| Compound | Symmetry | Method | Remark | Highest zone-center phonon [cm⁻¹] |
|---|---|---|---|---|
| Ag2Ga2SeSTe2 | P1 | DFT (PBEsol) | without LO-TO splitting | 314 |
| Mo1 Se6 Ti1 V2 | R3 | DFT (PBEsol) | doubtful; without LO-TO splitting | 287 |